{"formula": "cubic boron nitride", "case": "O_{i} defect, net charge -2 per defect, number density 1 x 10^20/cm^3, scattering by free charge carriers excluded", "xc": "r2SCAN + T-matrix and Boltzmann transport", "remark": "this method missed its lab check on dopants that give free carriers; the defect's scattering is probably a little low", "mean phonon-defect scattering rate from the force-constant change alone (3 THz) [ns⁻¹]": 1.0, "mean phonon-defect scattering rate from the force-constant change alone (4 THz) [ns⁻¹]": 3.4, "mean phonon-defect scattering rate from the force-constant change alone (6 THz) [ns⁻¹]": 19, "mean phonon-defect scattering rate from the force-constant change alone (8 THz) [ns⁻¹]": 67, "mean phonon-defect scattering rate from the force-constant change alone (12 THz) [ns⁻¹]": 330, "mean phonon-defect scattering rate from the force-constant change alone (16 THz) [ns⁻¹]": 260}
{"formula": "zinc-blende indium phosphide", "case": "C_{In} defect, neutral, off-center C, 1 unpaired electron, defect concentration 1×10²⁰ cm⁻³", "xc": "HSE06 (partly with r2SCAN force constants) + T-matrix and Boltzmann transport", "remark": "the same calculation in r2SCAN missed its lab check; leaves out scattering by the defect's spin or reorientation", "mean phonon-defect scattering rate from the force-constant change alone (0.5 THz) [ns⁻¹]": 0.044, "mean phonon-defect scattering rate from the force-constant change alone (1 THz) [ns⁻¹]": 1.3, "mean phonon-defect scattering rate from the force-constant change alone (1.5 THz) [ns⁻¹]": 19, "mean phonon-defect scattering rate from the force-constant change alone (2 THz) [ns⁻¹]": 57, "mean phonon-defect scattering rate from the force-constant change alone (3 THz) [ns⁻¹]": 92}
{"formula": "4H-silicon carbide", "case": "vanadium-on-silicon substitution, 1×10²⁰ defects per cm³ on Si k sites of the 4H polytype, -1 charge state, 2 unpaired electrons each, excluding scattering by free carriers", "xc": "PBEsol (partly with r2SCAN force constants) + T-matrix and Boltzmann transport", "remark": "the same calculation in r2SCAN missed its lab check on dopants that give free carriers; the defect's scattering is probably a little low; leaves out scattering by the defect's spin or reorientation; from a small supercell, whose images affect the defect strongly; sensitive to a small gap between the defect's levels", "mean phonon-defect scattering rate from the force-constant change alone (2 THz) [ns⁻¹]": 0.22, "mean phonon-defect scattering rate from the force-constant change alone (3 THz) [ns⁻¹]": 1.2, "mean phonon-defect scattering rate from the force-constant change alone (4 THz) [ns⁻¹]": 5.3, "mean phonon-defect scattering rate from the force-constant change alone (6 THz) [ns⁻¹]": 120, "mean phonon-defect scattering rate from the force-constant change alone (8 THz) [ns⁻¹]": 100, "mean phonon-defect scattering rate from the force-constant change alone (12 THz) [ns⁻¹]": 57}
{"formula": "C", "sg": "Fd-3m", "case": "Na on C's site, neutral, 3 unpaired electrons, 1e20 defects/cm³", "xc": "PBEsol (partly with r2SCAN force constants) + T-matrix and Boltzmann transport", "remark": "the same calculation in r2SCAN missed its lab check; leaves out scattering by the defect's spin or reorientation; from a small supercell, whose images affect the defect strongly; rough, as a distortion around the defect is nearly unstable", "mean phonon-defect scattering rate from the force-constant change alone (4 THz) [ns⁻¹]": 250, "mean phonon-defect scattering rate from the force-constant change alone (6 THz) [ns⁻¹]": 580, "mean phonon-defect scattering rate from the force-constant change alone (8 THz) [ns⁻¹]": 40, "mean phonon-defect scattering rate from the force-constant change alone (12 THz) [ns⁻¹]": 56, "mean phonon-defect scattering rate from the force-constant change alone (16 THz) [ns⁻¹]": 130, "mean phonon-defect scattering rate from the force-constant change alone (24 THz) [ns⁻¹]": 110}
{"formula": "indium gallium zinc oxide", "sg": "No. 160", "case": "Er_{Zn} defect, ordered structure, +1 charge state, defect concentration 1×10²⁰ cm⁻³, electron-phonon scattering neglected", "xc": "PBEsol (partly with r2SCAN force constants) + T-matrix and Boltzmann transport", "remark": "the same calculation in r2SCAN missed its lab check on dopants that give free carriers; the defect's scattering is probably a little low; the real, disordered material conducts heat much less well", "mean phonon-defect scattering rate from the force-constant change alone (0.5 THz) [ns⁻¹]": 0.026, "mean phonon-defect scattering rate from the force-constant change alone (1 THz) [ns⁻¹]": 0.35, "mean phonon-defect scattering rate from the force-constant change alone (1.5 THz) [ns⁻¹]": 2.8, "mean phonon-defect scattering rate from the force-constant change alone (2 THz) [ns⁻¹]": 6.3, "mean phonon-defect scattering rate from the force-constant change alone (3 THz) [ns⁻¹]": 42, "mean phonon-defect scattering rate from the force-constant change alone (4 THz) [ns⁻¹]": 16}
{"formula": "zinc-blende GeSi", "sg": "No. 216", "case": "Al_{i} defect, ordered structure, +1 charge state, defect concentration 1×10²⁰ cm⁻³, electron-phonon scattering neglected", "xc": "PBEsol (partly with r2SCAN force constants) + T-matrix and Boltzmann transport", "remark": "the same calculation in r2SCAN missed its lab check on dopants that give free carriers; from a small supercell, whose images affect the defect strongly; the real, disordered material conducts heat much less well", "mean phonon-defect scattering rate from the force-constant change alone (0.5 THz) [ns⁻¹]": 0.0090, "mean phonon-defect scattering rate from the force-constant change alone (1 THz) [ns⁻¹]": 0.14, "mean phonon-defect scattering rate from the force-constant change alone (1.5 THz) [ns⁻¹]": 0.92, "mean phonon-defect scattering rate from the force-constant change alone (2 THz) [ns⁻¹]": 11, "mean phonon-defect scattering rate from the force-constant change alone (3 THz) [ns⁻¹]": 55, "mean phonon-defect scattering rate from the force-constant change alone (4 THz) [ns⁻¹]": 43}
{"formula": "wurtzite gallium nitride", "case": "Fe_{Ga} defect, charge state 0, 5 unpaired spins, defect concentration 1e20 cm⁻³", "xc": "HSE06 (partly with r2SCAN force constants) + T-matrix and Boltzmann transport", "remark": "the same calculation in r2SCAN missed its lab check; leaves out scattering by the defect's spin or reorientation", "mean phonon-defect scattering rate from the force-constant change alone (1 THz) [ns⁻¹]": 0.0099, "mean phonon-defect scattering rate from the force-constant change alone (1.5 THz) [ns⁻¹]": 0.048, "mean phonon-defect scattering rate from the force-constant change alone (2 THz) [ns⁻¹]": 0.14, "mean phonon-defect scattering rate from the force-constant change alone (3 THz) [ns⁻¹]": 0.58, "mean phonon-defect scattering rate from the force-constant change alone (4 THz) [ns⁻¹]": 1.9, "mean phonon-defect scattering rate from the force-constant change alone (6 THz) [ns⁻¹]": 3.4}
{"formula": "zinc-blende gallium arsenide", "case": "Ba_{Ga} defect, 1×10²⁰ cm⁻³ defects in the -1 charge state, Ba displaced from the lattice site on relaxation, without phonon–carrier scattering", "xc": "HSE06 (partly with r2SCAN force constants) + T-matrix and Boltzmann transport", "remark": "the same calculation in r2SCAN missed its lab check on dopants that give free carriers; the defect's scattering is probably a little low; from a small supercell, whose images affect the defect strongly; rough, as an atom is too loosely held to be harmonic", "mean phonon-defect scattering rate from the force-constant change alone (0.5 THz) [ns⁻¹]": 1.2, "mean phonon-defect scattering rate from the force-constant change alone (1 THz) [ns⁻¹]": 120, "mean phonon-defect scattering rate from the force-constant change alone (1.5 THz) [ns⁻¹]": 82, "mean phonon-defect scattering rate from the force-constant change alone (2 THz) [ns⁻¹]": 110, "mean phonon-defect scattering rate from the force-constant change alone (3 THz) [ns⁻¹]": 76, "mean phonon-defect scattering rate from the force-constant change alone (4 THz) [ns⁻¹]": 20}
{"formula": "alpha-gallium(III) oxide", "case": "B_{Ga} defect, 1×10²⁰ cm⁻³ neutral defects, B displaced from the lattice site after relaxation", "xc": "r2SCAN + T-matrix and Boltzmann transport", "remark": "this method missed its lab check; the change in the bonds probably reaches beyond the atoms calculated", "mean phonon-defect scattering rate from the force-constant change alone (1.5 THz) [ns⁻¹]": 2.4, "mean phonon-defect scattering rate from the force-constant change alone (2 THz) [ns⁻¹]": 9.1, "mean phonon-defect scattering rate from the force-constant change alone (3 THz) [ns⁻¹]": 110, "mean phonon-defect scattering rate from the force-constant change alone (4 THz) [ns⁻¹]": 110, "mean phonon-defect scattering rate from the force-constant change alone (6 THz) [ns⁻¹]": 120, "mean phonon-defect scattering rate from the force-constant change alone (8 THz) [ns⁻¹]": 150}
{"formula": "magnesium oxide", "sg": "No. 225", "case": "Ge_{Mg} defect, net charge +2 per defect, number density 1 x 10^20/cm^3, scattering by free charge carriers excluded", "xc": "PBEsol (partly with r2SCAN force constants) + T-matrix and Boltzmann transport", "remark": "the same calculation in r2SCAN missed its lab check on dopants that give free carriers; the defect's scattering is probably a little low", "mean phonon-defect scattering rate from the force-constant change alone (2 THz) [ns⁻¹]": 0.17, "mean phonon-defect scattering rate from the force-constant change alone (3 THz) [ns⁻¹]": 0.76, "mean phonon-defect scattering rate from the force-constant change alone (4 THz) [ns⁻¹]": 2.1, "mean phonon-defect scattering rate from the force-constant change alone (6 THz) [ns⁻¹]": 30, "mean phonon-defect scattering rate from the force-constant change alone (8 THz) [ns⁻¹]": 82, "mean phonon-defect scattering rate from the force-constant change alone (12 THz) [ns⁻¹]": 150}
{"formula": "wurtzite aluminum nitride", "sg": "No. 186", "case": "Cr_{Al} defect, defect conc. 1E20/cm3, q = +1, 2 unpaired e⁻, excl. free-carrier scattering", "xc": "HSE06 (partly with r2SCAN force constants) + T-matrix and Boltzmann transport", "remark": "the same calculation in r2SCAN missed its lab check on dopants that give free carriers; the defect's scattering is probably a little low; leaves out scattering by the defect's spin or reorientation", "mean phonon-defect scattering rate from the force-constant change alone (2 THz) [ns⁻¹]": 0.077, "mean phonon-defect scattering rate from the force-constant change alone (3 THz) [ns⁻¹]": 0.38, "mean phonon-defect scattering rate from the force-constant change alone (4 THz) [ns⁻¹]": 1.1, "mean phonon-defect scattering rate from the force-constant change alone (6 THz) [ns⁻¹]": 6.7, "mean phonon-defect scattering rate from the force-constant change alone (8 THz) [ns⁻¹]": 28, "mean phonon-defect scattering rate from the force-constant change alone (12 THz) [ns⁻¹]": 24}